DFT results

[r²SCAN] O16SmV4Y3 (space group C222, No. 21): ΔE_f = -3.3 eV atom⁻¹
[r²SCAN] LaMgAu2Zn2 (space group P-3m1): ΔE_f = -0.6 eV atom⁻¹
[r²SCAN] Ce2N6Sr3Th (space group C2/m, No. 12): ΔE_f = -1.4 eV atom⁻¹
[r2SCAN+rVV10] Fe2Te3Ti (space group P2_1/m, No. 11): ΔE_f = -0.4 eV atom⁻¹
[r²SCAN] ZrFeIr4Zn2 (space group P4/mmm): ΔE_f = -0.5 eV atom⁻¹
[r²SCAN] Ba2Cu4Te4O11Cl4 (space group P-1): ΔE_f = -1.4 eV atom⁻¹
[r²SCAN] BeGeO4Rb2 (space group Fddd, No. 70): ΔE_f = -2.1 eV atom⁻¹
[r²SCAN] Mg2N6ScTa3 (space group C2/m, No. 12): ΔE_f = -1.4 eV atom⁻¹